Computed values

Ta4C3SCl (space group No. 160) by r²SCAN => incompressibility 91 GPa
U2Cr2C3 (space group No. 12) by r²SCAN => ratio of the second-largest to the largest principal plasma energy 0.84, solar absorptivity of a planar surface 41 %, luminous transmittance in daylight (10 nm film) 19 %, localized surface plasmon resonance quality factor −ε_1/ε_2 at 633 nm 0.00, reflectance R at λ = 633 nm 56 %, variation of reflectance R with polarisation at 633 nm 11 points